First-principles data

TlGaSeTe (Fmmm, #69) by PBEsol -> average volume per atom 28.2 A^3/atom
Hf2CGe (Imm2, #44) by PBEsol -> average volume per atom 15.0 A^3/atom